Calculated properties

amorphous indium-zinc oxide (5:1 In:Zn), In atom (bonded to 6 O; 2.80 Å from the defect) at interstitial H (charge +1; as a hydroxyl; nearest metals In at 2.4 Å, In at 2.5 Å, In at 2.6 Å, In at 2.8 Å and In at 3.3 Å) by HSE06 on r²SCAN geometries (remark: such values missed their lab check, which had only other elements; a learned potential made the glass) → ¹¹⁵In NQCC (C_Q) 260 MHz
reaction Sc(Me-amd)Cp2* → Sc(cyclo[CCHCHCHCH])(Me-amd)(Cp)* + H* on Al/Sc-terminated Al3Sc(111), Me-amd: N,N'-dimethylacetamidinate by optB88-vdW//rev-vdW-DF2 (remark: this method puts whole depositions too far uphill) → reaction energy at infinite separation of the adsorbed species -1.11 eV
ZnGaInO4 (P2/m, No. 10), W–Zn complex (W_{In}–Zn_{Ga}), cation-ordered phase, lowest-total-energy configuration at each defect charge by HSE06 hybrid DFT (remark: not checked against measurements) → relaxation volume at charge +2, Fermi level at the top of the valence band 9.9 Å³, ΔV_rel (q = +2, E_F = E_C) 17.3 Å³, dΔE_f/dε for (001) in-plane biaxial strain (positive in tension), q = +2, ε_F = 0 at the VBM 159 meV/%, rate of change of formation energy with axial tensile strain, stress applied along [100] only, charge +2, electron chemical potential at the valence band maximum 1 meV/%
SiO* on Ru(0001) by detailed balance with unit sticking on r²SCAN+rVV10//rev-vdW-DF2 (remark: the same calculation in rev-vdW-DF2 missed its lab check on binding energies) → base-10 logarithm of the desorption rate constant in s⁻¹ at 200 °C -17.9, base-10 logarithm of the desorption rate constant in s⁻¹ at 300 °C -12.0, base-10 logarithm of the desorption rate constant in s⁻¹ at 400 °C -7.8
monoclinic HfO2 (P21/c), vacancy of O, on the O site with 3 Hf neighbours at a mean 2.08 Å, net spin 0 μB at charge +2 and 1 μB at charge +1 by DD-r²SCAN + one-dimensional multiphonon theory with HSE06 coupling (remark: from an extrapolated curve; other routes probably dominate; such values missed their lab check badly, and real capture can be far faster) → σ_n (direct multiphonon, 300 K, q = +2) 5.2e-18 cm²
CO on the Ge(100)-(2×1):Cl surface, one Cl on every dimer atom, coverage 0.78 × 10¹⁴ cm⁻², molecular state by HSE06-D3//r²SCAN+rVV10 (remark: not checked against measurements) → electronic adsorption energy ΔE_ads, exothermic negative -0.12 eV
wurtzite GaN with 16.7% In on the cation sublattice, (0001) film, +3% biaxial strain, one Ga40In8N48 SQS by r2SCAN meta-GGA (remark: not checked against measurements) → ε_⊥(0) relative to c at fixed strain 11.33, static dielectric constant along c at fixed strain 11.77
β-Si3N4(0001) surface terminated with 6.0 OH nm⁻² and 6.0 NH nm⁻², reaction O-H* + Hf(OtBu)4 → O-Hf(OtBu)3* + tBuOH (Hf(OtBu)4 = tetrakis(tert-butoxo)hafnium), A = 1.50 nm² per cell by ωB97M-V//r²SCAN+rVV10 (remark: not checked against measurements; the slab has a lower form) → E(adsorbed products) − E(separated reactants) -1.83 eV, overall reaction energy, separated reactants to separated products -1.02 eV, energy of desorption of the volatile product 0.81 eV
hydrogen interstitial defect in a-Ga-Zn-O, Ga/Zn = 1/5, site average by HISS (remark: a learned potential made the glass; not checked against measurements; some of its traps are shallow in r2SCAN, and may ionise in a larger cell) → hydride-to-hydroxyl conversion energy at charge -1 with two electrons trapped beside the OH 0.15 eV
otherwise H-covered Si(001)-2×1, reaction Si2H5* → SiH* + SiH4(g) (elimination from an adsorbed fragment; the group's SiH3 leaves with one of its own H atoms) at the two atoms of one dimer (Si-Si2H5 and Si-H), 2.36 nm² cell by transition-state theory on ωB97M-V//r²SCAN+rVV10 (remark: not checked against measurements; the products lie above the transition state) → common logarithm of the reaction rate constant over the barrier (s⁻¹) at T = 400 °C 0.5, common logarithm of the reaction rate constant over the barrier (s⁻¹) at T = 600 °C 3.4, common logarithm of the reaction rate constant over the barrier (s⁻¹) at T = 800 °C 5.3, common logarithm of the reaction rate constant over the barrier (s⁻¹) at T = 1000 °C 6.6
non-crystalline In–Ga–Zn oxide with [In]:[Ga]:[Zn] = 10:1:1, In atom (bonded to 5 O; 3.15 Å from the defect) at interstitial H (charge +1; as a hydroxyl; nearest metals In at 2.5 Å, In at 2.6 Å, In at 2.8 Å, In at 2.9 Å and In at 2.9 Å) by HSE06 on r²SCAN geometries (remark: such values missed their lab check, which had only other elements; a learned potential made the glass; the structure isn't a minimum in HSE06; includes a lasting rearrangement of the glass) → ¹¹⁵In NQCC (C_Q) 171 MHz
the gas-phase dissociative ionization e⁻ + SnMe3(OiPr) → SnMe2(OiPr) + CH3⁺ + 2 e⁻ by ωB97M-V//ωB97X-D3(BJ) (remark: not checked against measurements) → thermochemical threshold at 0 K 12.67 eV